Q: What does r2SCAN+rVV10 shifted to the HSE06 gap give for orthorhombic CsErZnTe₃ (Cmcm, #63)?
A: The refractive index at long wavelengths is 2.53, the electronic permittivity is 6.39, the refractive index at 589 nm is 2.80, the birefringence at long wavelengths is 0.170, the birefringence at 589 nm is 0.303 and the onset of direct absorption at 1 per μm is 2.32 eV.

Task: estimate the r2SCAN+rVV10 shifted to the HSE06 gap result for triclinic SrAg₂NpBr₈ (P1̄, #2).
Answer: refractive index at long wavelengths 1.98, electronic permittivity 3.90, refractive index at 589 nm 2.16, birefringence at long wavelengths 0.099, birefringence at 589 nm 0.316 and onset of direct absorption at 1 per μm 2.08 eV

Task: estimate the r2SCAN+rVV10 shifted to the HSE06 gap result for Na2CrSbTe4 (P2/m).
Answer: refractive index at long wavelengths 3.76, electronic permittivity 14.1, refractive index at 589 nm 4.69, birefringence at long wavelengths 0.735, birefringence at 589 nm 1.465 and onset of direct absorption at 1 per μm 0.61 eV

Q: What does r2SCAN+U shifted to the HSE06 gap give for orthorhombic KNa₂CrO₄ (I222, #23)?
A: The refractive index at long wavelengths is 1.73, the electronic permittivity is 3.00, the refractive index at 589 nm is 1.77, the birefringence at long wavelengths is 0.032, the birefringence at 589 nm is 0.048 and the onset of direct absorption at 1 per μm is 2.61 eV.

Q: What does r2SCAN shifted to the HSE06 gap give for monoclinic Sr₂GeS₈O₂₈ (P2₁/c, #14)?
A: The refractive index at long wavelengths is 1.57, the electronic permittivity is 2.48, the refractive index at 589 nm is 1.59, the birefringence at long wavelengths is 0.003, the birefringence at 589 nm is 0.004 and the Abbe number is 73.

Q: What does r2SCAN+U shifted to the HSE06 gap give for orthorhombic MnNbVO₆ (Pca2₁, #29)?
A: The refractive index at long wavelengths is 2.50, the electronic permittivity is 6.23, the refractive index at 589 nm is 2.81, the birefringence at long wavelengths is 0.190, the birefringence at 589 nm is 0.248 and the onset of direct absorption at 1 per μm is 2.30 eV.

Task: estimate the r2SCAN+rVV10 shifted to the HSE06 gap result for orthorhombic Ba₂InAsS₅ (Cmc2₁, #36).
Answer: refractive index at long wavelengths 2.59, electronic permittivity 6.73, refractive index at 589 nm 2.84, birefringence at long wavelengths 0.307, birefringence at 589 nm 0.483 and onset of direct absorption at 1 per μm 2.66 eV

Task: estimate the r2SCAN+rVV10 shifted to the HSE06 gap result for rhombohedral Li₂ZrI₆ (R3̄, #148).
Answer: refractive index at long wavelengths 2.27, electronic permittivity 5.16, refractive index at 589 nm 2.50, birefringence at long wavelengths 0.011, birefringence at 589 nm 0.003 and onset of direct absorption at 1 per μm 2.67 eV

Q: What does r2SCAN shifted to the HSE06 gap give for monoclinic ScVO₄ (P2₁/c, #14)?
A: The refractive index at long wavelengths is 2.67, the electronic permittivity is 7.12, the refractive index at 589 nm is 3.00, the birefringence at long wavelengths is 0.233, the birefringence at 589 nm is 0.377 and the onset of direct absorption at 1 per μm is 2.36 eV.

Task: estimate the r2SCAN+rVV10 shifted to the HSE06 gap result for rhombohedral Pt₃TeS₈ (R3̄m, #166).
Answer: refractive index at long wavelengths 3.95, electronic permittivity 15.6, refractive index at 589 nm 3.97, birefringence at long wavelengths 0.798, birefringence at 589 nm 0.285 and onset of direct absorption at 1 per μm 0.74 eV

Task: estimate the r2SCAN shifted to the HSE06 gap result for chalcopyrite-type AgFeS₂.
Answer: refractive index at long wavelengths 3.00, electronic permittivity 9.03, refractive index at 589 nm 4.22, birefringence at long wavelengths 0.002, birefringence at 589 nm 0.233 and onset of direct absorption at 1 per μm 2.12 eV

Experiment gives TiO2 (phase not stated) a refractive index of 2.7 (at 632 nm, 298 K). Experiment gives TiO2 (rutile, P42/mnm) an electronic permittivity of 7.37 (weighted mean over directions) and a size of the birefringence of 0.287 (visible).
Q: What does r2SCAN shifted to the HSE06 gap give for orthorhombic TiO₂ (Pnma, #62)?
A: The refractive index at long wavelengths is 1.92, the electronic permittivity is 3.68, the refractive index at 589 nm is 1.97, the birefringence at long wavelengths is 0.043, the birefringence at 589 nm is 0.047 and the Abbe number is 23.